First-principles data

MnTlRbBr6 in P-31c by r2SCAN+U+rVV10 → distance to the convex hull 186 meV per atom, crystal density 4.36 g cm⁻³, formation energy with SOC -0.937 eV atom⁻¹
Tl3U2NpS6 in C2/m by HSE → theoretical band-gap energy 0.8 eV
Ce2Te4O11 in C2/c by r2SCAN+U shifted to the HSE06 gap → refractive index n for 589 nm light polarised at 46° to the c axis 1.94, refractive index at 589 nm for light polarized along b 2.07, 589 nm refractive index along an indicatrix axis inclined at 31° to a 2.15
Ba2SrPd9 in R-3m by r²SCAN → net magnetic moment μ 0.1 Bohr magnetons per atom